Simulation summary

SrMgZn (P-6m2, hexagonal) was studied in MACE-MPA-0 (machine-learned potential), where its minimum optical phonon frequency ω<sub>min</sub> at the Γ point (imaginary modes negative) equals 83.45 1/cm. Within PET-OMat-S (machine-learned potential), Pd<sub>2</sub>AuGa<sub>2</sub> (P4/mbm, tetragonal) is found to have a minimum optical phonon frequency ω<sub>min</sub> at the Γ point (imaginary modes negative) of 10.41 1/cm. Within MEAM (force field), PdNi5 (P-62m) is found to have a minimum optical phonon frequency ω<sub>min</sub> at the Γ point (imaginary modes negative) of 142.5 1/cm. Within SevenNet-0 (machine-learned potential), ordered Cs<sub>0.5</sub>Rb<sub>0.5</sub>YSe<sub>2</sub> (P-6m2, hexagonal) is found to have a minimum optical phonon frequency ω<sub>min</sub> at the Γ point (imaginary modes negative) of 30.45 1/cm. ordered Hg<sub>0.5</sub>Zn<sub>0.5</sub>Se (Cm, monoclinic) was studied in Stillinger-Weber (force field), where its minimum optical phonon frequency ω<sub>min</sub> at the Γ point (imaginary modes negative) equals 50.95 1/cm. YIr<sub>2</sub>O<sub>6</sub> (P-31m, trigonal) was studied in MACE-MPA-0 (machine-learned potential) (remark: not the ground state), where its minimum optical phonon frequency ω<sub>min</sub> at the Γ point (imaginary modes negative) equals 121.3 1/cm. Within DFT-PBEsol, ordered GaP<sub>0.4</sub>As<sub>0.2</sub>Sb<sub>0.4</sub> (Imm2, orthorhombic) is found to have a minimum optical phonon frequency ω<sub>min</sub> at the Γ point (imaginary modes negative) of 46.63 1/cm. Within DFT-PBEsol, Pb<sub>4</sub>SnSeTe<sub>4</sub> (R-3m, rhombohedral) is found to have a minimum optical phonon frequency ω<sub>min</sub> at the Γ point (imaginary modes negative) of 32.60 1/cm. Within DFT (LDA), BiTeSe<sub>4</sub> (P-1, triclinic) is found to have a minimum optical phonon frequency ω<sub>min</sub> at the Γ point (imaginary modes negative) of 47.66 1/cm. Within MACE-MPA-0 (machine-learned potential), NbCrP (P-62m, hexagonal) is found to have a minimum optical phonon frequency ω<sub>min</sub> at the Γ point (imaginary modes negative) of 142.5 1/cm. Within DFT-PBEsol, Y2AuCuSi2 (P-6m2) is found to have a minimum optical phonon frequency ω<sub>min</sub> at the Γ point (imaginary modes negative) of -58.11 1/cm. Within DFT-PBEsol, CaRh<sub>2</sub>GeP (I4mm, tetragonal) is found to have a minimum optical phonon frequency ω<sub>min</sub> at the Γ point (imaginary modes negative) of 141.4 1/cm. Within DFT-PBEsol, Sc<sub>5</sub>Ga<sub>2</sub>N<sub>7</sub> (C2/m, monoclinic) is found to have a minimum optical phonon frequency ω<sub>min</sub> at the Γ point (imaginary modes negative) of 88.07 1/cm. YHfP<sub>2</sub> (R-3m, rhombohedral) was studied in PET-MAD-S 1.6 (machine-learned potential), where its minimum optical phonon frequency ω<sub>min</sub> at the Γ point (imaginary modes negative) equals 116.0 1/cm. Cr<sub>2</sub>HfVN<sub>4</sub> (R3m, rhombohedral) was studied in PET-OMat-S (machine-learned potential), where its minimum optical phonon frequency ω<sub>min</sub> at the Γ point (imaginary modes negative) equals 85.96 1/cm. Within DFT-PBEsol, Sr<sub>2</sub>AuIn<sub>3</sub> (Cm, monoclinic) is found to have a minimum optical phonon frequency ω<sub>min</sub> at the Γ point (imaginary modes negative) of 57.34 1/cm.